Computed values

Sc3RuIr2Al3 in P-62m; MS-PBEl (remark: doubtful: it includes the strain energy of another functional's geometry); formation energy -0.79 eV/atom